HSE06 gives an O vacancy near the interface of HfO2/SiO2 on Si(001) (model 2) (2.0 Å into the amorphous HfO2 from interface 3, the second interface of SiO2 with HfO2, at a site bonded to 3 Hf, Fermi level at the VBM of Si, against O2 molecules) (remark: one site in one model; a nearby site is lower; a lower state of another sort isn't counted; not checked against measurements) a defect formation energy in charge state +1 of 5.81 eV.
optB88-vdW//rev-vdW-DF2 predicts that Ir(ads) on Ir(111) (N precoverage: 3.9 atoms per nm²) (1.03 nm² cell) (remark: the same calculation in rev-vdW-DF2 missed its lab check on clean surfaces) has a formation energy referenced to solid Ir of 2.02 eV and an adsorption energy difference from the bare surface (positive if weaker) of 0.29 eV.
RPBE//rev-vdW-DF2 predicts that adsorbed SiHCl2 on Si-terminated Mo3Si(110) carrying 5.9 pre-adsorbed I per nm² (1.35 nm² cell) (remark: the same calculation in rev-vdW-DF2 missed its lab check on clean surfaces; an adsorbed state may be short-lived) has a reaction energy to form it from the gases HCl, SiH4 and H2 of 0.59 eV and an adsorption energy difference from the bare surface (positive if weaker) of 2.61 eV.
r²SCAN+rVV10//rev-vdW-DF2 gives Al(CH3CH(CH2)CH3)3I adsorbed on the aluminum-terminated (110) face of D0₂₃-type ZrAl3 (remark: the same calculation in rev-vdW-DF2 missed its lab check; an adsorbate has partly split) a formation energy w.r.t. Al(s) + CH4(g) + HI(g) + H2(g) of 5.71 eV.
r²SCAN predicts that near-interfacial V_O in an amorphous La2O3/SiO2 bilayer, both layers amorphous (4.4 Å into the amorphous SiO2 from interface 1, at a site bonded to 2 Si, Fermi level at the VBM of amorphous La2O3, against O2 molecules) (remark: one site in one model; not checked against measurements) has a defect formation energy in charge state 0 of 5.65 eV.
optB88-vdW//rev-vdW-DF2 gives SiH2CH3 on the Co/Si-terminated CoSi(100) surface at an initial Si adatom coverage of 13.7 nm⁻² (1.17 nm² cell) (remark: the same calculation in rev-vdW-DF2 missed its lab check on clean surfaces) a reaction energy to form it from the gases CH4, SiH4 and H2 of -0.67 eV and an adsorption energy difference from the bare surface (positive if weaker) of 0.19 eV.
r²SCAN gives V_Si near the SiO2/Si(001) interface, model 3 (0.5 Å into the Si from interface 1, at a site bonded to 4 Si, Fermi level at the VBM of Si, against Si) (remark: one site in one model; not checked against measurements) a defect formation energy in charge state -1 of 2.25 eV.
r²SCAN+rVV10//rev-vdW-DF2 predicts that Ru(cyclo[CCHCHCHCHCH])(chd) adsorbed on Al/Ru-terminated RuAl(110) (chd: 1,3-cyclohexadiene) (remark: the same calculation in rev-vdW-DF2 missed its lab check; an adsorbate's ring lies on the surface, and has nearly left its metal; the slab's lower magnetic state isn't used) has an E_f [reference phases: Ru(s), CH4(g), H2(g)] of 12.18 eV.
r²SCAN predicts that a neutral Si vacancy in NiSi2 (Fm-3m) (rich limits set by the pure elements or spontaneous vacancies, ignoring other compounds) (remark: not checked against measurements) has an energy of formation at Ni-rich chemical potentials of 0.00 eV and an energy of formation at Si-rich chemical potentials of 0.17 eV.
HISS gives missing oxygen atom in amorphous In-Al oxide with an In-to-Al atomic ratio of 2:1 (mean over sites, Fermi level at the conduction band minimum, against ½O2) (remark: a learned potential made the glass; not checked against measurements; some of its traps are shallow in r2SCAN, and may ionise in a larger cell) a formation energy in charge state 0 of 4.11 eV.
rev-vdW-DF2 predicts that CO-precovered Rh(211) (9.4 CO per nm²) with adsorbed COOH (1.07 nm² cell) (remark: this method missed its lab check on clean surfaces; the layer rearranges into a higher form than its reference, and a lower one may exist) has a reaction energy to form it from the gases H2O, CH4 and H2 of 1.66 eV and an adsorption energy difference from the bare surface (positive if weaker) of 0.70 eV.
r²SCAN+rVV10//rev-vdW-DF2 gives AlH(CH3) adsorbed on the Al/Ni-terminated (110) surface of NiAl at an acetylacetonate precoverage of 2.4 nm⁻² (1.64 nm² cell, acac: acetylacetonate) (remark: the same calculation in rev-vdW-DF2 missed its lab check on clean surfaces) a formation energy relative to Al(s) and CH4(g) of -1.09 eV.
HISS gives an O vacancy in the near-interface region of SiO2 on polar-face Al0.25Ga0.75N (5.6 Å into the amorphous SiO2 from interface 1, the metal face, (0001), of Al0.25Ga0.75N against SiO2, at a site bonded to 2 Si, Fermi level at the VBM of Al0.25Ga0.75N, against O2 molecules) (remark: one site in one model; not converged with the cell's size; not checked against measurements) a defect formation energy in charge state +2 of 0.10 eV and a defect formation energy in charge state +1 of 3.48 eV.
r²SCAN+rVV10//rev-vdW-DF2 predicts that SiH3SiHSiH3 on the Si-terminated (111) facet of TiSi2 (C54 structure) after preadsorption of 1.7 C6H6 per nm² (1.82 nm² cell) (remark: the same calculation in rev-vdW-DF2 missed its lab check on clean surfaces; an adsorbate has partly split) has an E_f (vs. SiH4(g), H2(g)) of -0.71 eV.
r²SCAN predicts that oxygen interstitial near the heterointerface of an amorphous HfO2 film on amorphous InGa3Zn2O8 (0.0 Å into the amorphous HfO2 from interface 2, bonded to 2 O at charge +2, bonded to 2 Hf + 1 In + 1 Zn at charge -2, Fermi level at the VBM of amorphous InGa3Zn2O8, against O2 molecules) (remark: one site in one model; the defect moves or rebonds away from this site; not checked against measurements) has a defect formation energy in charge state 0 of 0.44 eV.
HSE06 predicts that V_As near the interface of coherently strained In0.5Al0.5As on In0.5Ga0.5As(001) (0.7 Å into the In0.5Ga0.5As from interface 1, at a site bonded to 1 Al + 1 Ga + 2 In, Fermi level at the VBM of In0.5Ga0.5As, against grey As) (remark: one site in one model; the defect moves or rebonds away from this site; not converged with the cell's size; not checked against measurements) has a defect formation energy in charge state -3 of 6.08 eV.
r²SCAN predicts that the H interstitial near the amorphous Al2O3/bixbyite In2O3(001) interface (2.6 Å into the bixbyite In2O3 from interface 2, bonded to 1 O at charge +1, bonded to 1 In at charge -1, Fermi level at the VBM of bixbyite In2O3, against H2 molecules) (remark: one site in one model; not checked against measurements) has a defect formation energy in charge state +1 of -2.02 eV, a defect formation energy in charge state 0 of 2.49 eV and a defect formation energy in charge state -1 of 4.02 eV.
optB88-vdW//rev-vdW-DF2 gives SiHCl2 at the Si-terminated (111) surface of CoSi2 precovered by 1.3 iPr-amd per nm² (1.49 nm² cell, iPr-amd: N,N'-diisopropylacetamidinate) (remark: the same calculation in rev-vdW-DF2 missed its lab check on clean surfaces) a reaction energy to form it from the gases HCl, SiH4 and H2 of -2.76 eV.
HISS gives interstitial H near the interface of Si3N4 on the polar faces of Al0.25Ga0.75N (5.7 Å into the amorphous Si3N4 from interface 2, the N face, (000-1), of Al0.25Ga0.75N against Si3N4, bonded to 1 N at charge +1, bonded to 1 Si at charge -1, Fermi level at the VBM of Al0.25Ga0.75N, against H2 molecules) (remark: one site in one model; the defect moves or rebonds away from this site; its depth differs with its charge; not checked against measurements) a defect formation energy in charge state -1 of 3.15 eV.
RPBE//rev-vdW-DF2 gives Cu(vtms) adsorbed on Al/Cu-terminated η2-CuAl(001) (axes b < c < a) (vtms: vinyltrimethylsilane, SiC5H12) (remark: the same calculation in rev-vdW-DF2 missed its lab check) a formation energy w.r.t. Cu(s) + CH4(g) + SiH4(g) + H2(g) of 3.59 eV.
HISS predicts that an O vacancy near the HfO2/Ga-terminated GaAs(001) interface (2.3 Å into the amorphous HfO2 from interface 2, the lower cation-terminated (001) face of GaAs against HfO2, at a site bonded to 3 Hf, Fermi level at the VBM of GaAs, against O2 molecules) (remark: one site in one model; not checked against measurements) has a defect formation energy in charge state 0 of 7.14 eV.
rev-vdW-DF2 gives atomic Rh adsorbed on Si-terminated MnP-type RhSi(011) (axes b < a < c) precovered with 15.2 Si per nm² (1.58 nm² cell) (remark: this method missed its lab check on clean surfaces) a formation energy referenced to solid Rh of -0.59 eV and an adsorption energy difference from the bare surface (positive if weaker) of -1.29 eV.
r²SCAN predicts that Ga on Hf's site near the interface of amorphous HfO2 on amorphous In3GaZn2O8 (5.8 Å into the amorphous HfO2 from interface 2, at a site bonded to 6 O, Fermi level at the VBM of amorphous In3GaZn2O8, against α-Ga and hcp Hf) (remark: one site in one model; not checked against measurements) has a defect formation energy in charge state +1 of 6.10 eV, a defect formation energy in charge state 0 of 6.71 eV and a defect formation energy in charge state -1 of 6.97 eV.
optB88-vdW//rev-vdW-DF2 gives CH3O adsorbed on Ru(10-15) precovered with 1.8 (Cp) per nm² (1.69 nm² cell) (remark: the same calculation in rev-vdW-DF2 missed its lab check on clean surfaces) a reaction energy to form it from the gases CH4, H2O and H2 of -0.02 eV.
HISS gives interstitial O near the interface of SiO2 on Si0.5Ge0.5(001) strained to Si (0.9 Å into the Si0.5Ge0.5 from interface 2, bonded to 2 Si at charge 0, bonded to 2 Si at charge -2, Fermi level at the VBM of Si0.5Ge0.5, against O2 molecules) (remark: one site in one model; the defect moves or rebonds away from this site; not checked against measurements) a defect formation energy in charge state 0 of -3.98 eV.
r²SCAN predicts that N_O near the SiO2/GaN heterointerface on the polar faces (1.3 Å into the amorphous SiO2 from interface 1, the Ga face, (0001), of GaN against SiO2, at a site bonded to 1 Ga + 1 Si, Fermi level at the VBM of GaN, against N2 molecules and O2 molecules) (remark: one site in one model; not checked against measurements) has a defect formation energy in charge state +1 of 4.56 eV, a defect formation energy in charge state 0 of 4.98 eV and a defect formation energy in charge state -1 of 6.48 eV.
r²SCAN+rVV10//rev-vdW-DF2 gives CH2OH adsorbed on Mo(110) precovered with 8.9 Cl per nm² (1.12 nm² cell) (remark: the same calculation in rev-vdW-DF2 missed its lab check on clean surfaces; the layer rearranges into a higher form than its reference, and a lower one may exist) a reaction energy to form it from the gases CH4, H2O and H2 of 2.24 eV and an adsorption energy difference from the bare surface (positive if weaker) of 1.78 eV.
HSE06 gives an As vacancy near the interface of Al2O3 on cation-terminated In0.5Ga0.5As(001) (2.0 Å into the In0.5Ga0.5As from interface 1, the upper cation-terminated (001) face of In0.5Ga0.5As against Al2O3, at a site bonded to 2 Ga + 2 In, Fermi level at the VBM of In0.5Ga0.5As, against grey As) (remark: one site in one model; includes a wider rearrangement of the stack; not checked against measurements) a defect formation energy in charge state +1 of 0.88 eV, a defect formation energy in charge state 0 of 1.58 eV, a defect formation energy in charge state -1 of 2.14 eV and a defect formation energy in charge state -2 of 4.07 eV.
HSE06 gives interstitial Si near the interface of SiO2 on Si3N4 (6.6 Å into the amorphous Si3N4 from interface 2, bonded to 4 N at charge +4, bonded to 1 H + 2 N + 1 Si at charge -2, Fermi level at the VBM of amorphous Si3N4, against Si) (remark: one site in one model; its rebonding leaves an atom further out short of a bond; the defect moves or rebonds away from this site; not converged with the cell's size; not checked against measurements) a defect formation energy in charge state +2 of -3.64 eV and a defect formation energy in charge state +1 of -1.51 eV.
optB88-vdW//rev-vdW-DF2 gives adsorbed SiH3SiHSiH3 on the mixed Ru/Si-terminated (110) surface of CsCl-type RuSi with a precoverage of 12.3 O atoms per nm² (0.97 nm² cell) (remark: the same calculation in rev-vdW-DF2 missed its lab check on clean surfaces; the surface itself rearranges; the layer rearranges into a lower form than its reference; the search may have missed a lower arrangement of the layer; may include a further rebuilding of the surface) an E_f (vs. SiH4(g), H2(g)) of -0.71 eV.
HSE06 gives interstitial H in amorphous In-Ge oxide (In:Ge = 5:1) (mean over 3 sites with 2 In around the hydroxyl's O, Fermi level at the conduction band minimum, against ½H2) (remark: a learned potential made the glass; not checked against measurements) a formation energy in charge state +1 of -1.03 eV.
HSE06 gives interstitial carbon near the 4H-SiC(11-20)/SiO2 interface (0.7 Å into the amorphous SiO2 from interface 2, bonded to 1 C + 1 O at charge +2, bonded to 1 C + 1 O + 1 Si at charge -2, Fermi level at the VBM of 4H-SiC, against graphite) (remark: one site in one model; not checked against measurements) a defect formation energy in charge state +2 of -0.58 eV, a defect formation energy in charge state +1 of 1.14 eV, a defect formation energy in charge state 0 of 1.48 eV, a defect formation energy in charge state -1 of 4.59 eV and a defect formation energy in charge state -2 of 8.71 eV.